Computed values

InGaZnO4 with an amorphous structure, Zn atom (bonded to 5 O; to 6 O without the defect; 2.90 Å from the defect) at interstitial H (charge -1; as H on metal; nearest metals Zn at 1.7 Å, In at 2.1 Å, Zn at 2.9 Å, Ga at 3.0 Å and In at 3.2 Å) / HSE06 on r²SCAN geometries (remark: such values missed their lab check; a learned potential made the glass; usually not the lowest form at this charge; includes a lasting rearrangement of the glass) / ⁶⁷Zn C_Q: 19.0 MHz
amorphous In-Ga-Zn-O (In:Ga:Zn = 5:1:6), Zn atom (bonded to 5 O; 2.44 Å from the defect) at interstitial H (charge +1; as a hydroxyl; nearest metals Zn at 2.2 Å, Zn at 2.3 Å, Zn at 2.4 Å, In at 2.8 Å and In at 2.9 Å) / LAK on r²SCAN geometries (remark: such values missed their lab check; a learned potential made the glass) / ⁶⁷Zn C_Q: 14.0 MHz
amorphous Ga-Zn-O with Ga:Zn = 1:1, Zn atom (bonded to 5 O; 3.09 Å from the defect) at an O vacancy holding one H (charge +1; as H on metal; the missing O was bonded to 3 Ga; nearest metals Ga at 1.7 Å, Ga at 2.0 Å, Ga at 2.7 Å, Zn at 3.2 Å and Zn at 3.2 Å) / LAK on r²SCAN geometries (remark: such values missed their lab check; a learned potential made the glass) / ⁶⁷Zn C_Q: 13.4 MHz
amorphous In-Zn-O with In:Zn = 1:5, Zn atom (bonded to 4 O; 3.07 Å from the defect) at interstitial H (charge -1; as a hydroxyl; nearest metals Zn at 2.3 Å, Zn at 2.3 Å, Zn at 2.6 Å, Zn at 2.7 Å and Zn at 2.9 Å) / LAK on r²SCAN geometries (remark: such values missed their lab check; a learned potential made the glass; it may ionize in a larger cell; metals trap two of the electrons, and in HSE06 such forms are almost never as stable as charge +1) / ⁶⁷Zn C_Q: 21.7 MHz
amorphous In-Ga-Zn-O (In:Ga:Zn = 1:3:2), Zn atom (bonded to 5 O at 2.05 to 2.14 Å), melt-quench model no. 3, without defects / HSE06 on r²SCAN geometries (remark: such values missed their lab check; a learned potential made the glass) / ⁶⁷Zn C_Q: 18.1 MHz
amorphous In-Ga-Zn-O (In:Ga:Zn = 2:1:2), Zn atom (bonded to 4 O at 1.91 to 1.99 Å), melt-quench model no. 2, without defects / HSE06 on r²SCAN geometries (remark: such values missed their lab check; a learned potential made the glass) / ⁶⁷Zn C_Q: -16.9 MHz
amorphous In-Ga-Zn oxide (In:Ga:Zn = 4:2:3), Zn atom (bonded to 4 O; 2.50 Å from the defect) at interstitial H (charge +1; as a hydroxyl; nearest metals Zn at 2.4 Å, In at 2.5 Å, Zn at 2.5 Å, In at 2.6 Å and In at 2.6 Å) / LAK on r²SCAN geometries (remark: such values missed their lab check; a learned potential made the glass) / ⁶⁷Zn C_Q: 16.9 MHz
amorphous Ga-Zn oxide (Ga:Zn = 1:5), Zn atom (bonded to 4 O; 3.64 Å from the defect) at interstitial H (charge -1; as H on metal; nearest metals Zn at 1.6 Å, Zn at 1.7 Å, Zn at 2.2 Å, Zn at 2.8 Å and Zn at 3.2 Å) / LAK on r²SCAN geometries (remark: such values missed their lab check; a learned potential made the glass; usually not the lowest form at this charge; includes a lasting rearrangement of the glass) / ⁶⁷Zn C_Q: -13.2 MHz
amorphous In-Ga-Zn-O (In:Ga:Zn = 2:1:1), Zn atom (bonded to 4 O; 3.65 Å from the defect) at interstitial H (charge +1; as a hydroxyl; nearest metals Zn at 2.5 Å, In at 2.7 Å, In at 2.8 Å, In at 3.2 Å and In at 3.2 Å) / LAK on r²SCAN geometries (remark: such values missed their lab check; a learned potential made the glass; the sign means little, as η is near 1) / ⁶⁷Zn C_Q: -26.2 MHz
amorphous In-Zn-O with In:Zn = 1:1, Zn atom (bonded to 4 O; 3.80 Å from the defect) at an O vacancy holding one H (charge +1; as H on metal; the missing O was bonded to 4 In; nearest metals In at 2.1 Å, In at 2.2 Å, In at 2.8 Å, Zn at 3.2 Å and In at 3.2 Å) / LAK on r²SCAN geometries (remark: such values missed their lab check; a learned potential made the glass; includes a lasting rearrangement of the glass; the sign means little, as η is near 1) / ⁶⁷Zn C_Q: 15.5 MHz
amorphous Ga-Zn oxide (Ga:Zn = 1:2), Zn atom (bonded to 4 O; 3.08 Å from the defect) at an O vacancy (charge +2; the missing O was bonded to 1 Ga and 3 Zn; nearest metals Ga at 2.1 Å, Zn at 2.2 Å, Zn at 2.4 Å, Zn at 3.1 Å and Zn at 3.1 Å) / HSE06 on r²SCAN geometries (remark: such values missed their lab check; a learned potential made the glass) / ⁶⁷Zn C_Q: -25.4 MHz
amorphous In-Ga-Zn-O (In:Ga:Zn = 1:3:6), Zn atom (bonded to 4 O at 1.97 to 2.03 Å), melt-quench model no. 3, without defects / r2SCAN meta-GGA (remark: such values missed their lab check; a learned potential made the glass) / ⁶⁷Zn C_Q: 16.7 MHz / quadrupole asymmetry parameter η: 0.61
amorphous In-Ga-Zn-O (In:Ga:Zn = 5:1:3), Zn atom (bonded to 4 O; 3.37 Å from the defect) at interstitial H (charge -1; as a hydroxyl; nearest metals Ga at 2.4 Å, Ga at 2.5 Å, In at 2.6 Å, Zn at 3.0 Å and In at 3.1 Å) / LAK on r²SCAN geometries (remark: such values missed their lab check; a learned potential made the glass; it may ionize in a larger cell; metals trap two of the electrons, and in HSE06 such forms are almost never as stable as charge +1; includes a lasting rearrangement of the glass) / ⁶⁷Zn C_Q: 15.5 MHz
amorphous In-Ga-Zn-O (In:Ga:Zn = 3:1:2), Zn atom (bonded to 4 O and 1 H; to 4 O without the defect; 2.13 Å from the defect) at interstitial H (charge -1; as H on metal; nearest metals Ga at 1.6 Å, Zn at 2.1 Å, In at 3.1 Å, Zn at 3.2 Å and In at 3.3 Å) / LAK on r²SCAN geometries (remark: such values missed their lab check; a learned potential made the glass; usually not the lowest form at this charge; includes a lasting rearrangement of the glass) / ⁶⁷Zn C_Q: 22.0 MHz
amorphous In-Ga-Zn-O (In:Ga:Zn = 1:1:2), Zn atom (bonded to 4 O; 3.07 Å from the defect) at interstitial H (charge -1; as H on metal; nearest metals Zn at 1.7 Å, In at 2.0 Å, Zn at 2.5 Å, Ga at 3.1 Å and Zn at 3.1 Å) / LAK on r²SCAN geometries (remark: such values missed their lab check; a learned potential made the glass; usually not the lowest form at this charge) / ⁶⁷Zn C_Q: 26.0 MHz
amorphous In-Ga-Zn-O (In:Ga:Zn = 1:1:4), Zn atom (bonded to 4 O; 1.74 Å from the defect) at an O vacancy (charge +2; the missing O was bonded to 1 In, 1 Ga and 2 Zn; nearest metals Zn at 1.7 Å, Zn at 2.1 Å, Ga at 2.3 Å, In at 2.7 Å and Zn at 3.1 Å) / HSE06 on r²SCAN geometries (remark: such values missed their lab check; a learned potential made the glass) / ⁶⁷Zn C_Q: 17.9 MHz